Simulation summary

Q: What does HSE06 give for the Co2NiAl5(100) surface (I4mm) (4.0 Å film)?
A: The calculated band gap is 0.00 eV.

Q: What does r2SCAN+rVV10 give for Sc5Rh4Sn (P4/mmm)?
A: The density of states within about 0.4 eV of the Fermi level is 0.396 states/eV per atom.

Q: What does SevenNet-0 (machine-learned potential) give for aluminum at the bismuth position (site 2 of 2) in Bi3Se4 (R-3m) (1 in 12) (remark: doubtful: it includes the strain energy of another functional's geometry)?
A: The substitution energy is -0.74 eV.

Task: estimate the r2SCAN+D3(BJ)+SOC result for a neutral silver antisite on the zinc site in LaAg8Zn4 (C2/m) (26-atom cell).
Answer: density of states within about 0.4 eV of the Fermi level 0.385 states/eV per atom

Q: What does BEEF-vdW give for Ga4P2SbAs (Pm)?
A: The longitudinal speed of sound in a polycrystal is 4.887 km/s, the transverse speed of sound in a polycrystal is 2.897 km/s and the elastic Debye temperature is 331.3 K.

Task: estimate the PBEsol result for fluorite-type PtSn2 (Fm-3m).
Answer: density of states within about 0.4 eV of the Fermi level 0.367 states/eV per atom

Task: estimate the PBEsol result for CuCdBi (F-43m).
Answer: volume 22.0 Å³/atom

Task: estimate the r2SCAN-L result for neutral carbon in an interstitial position in Ti6AuAs2 (P31m) (27-atom cell).
Answer: density of states within about 0.4 eV of the Fermi level 0.737 states/eV per atom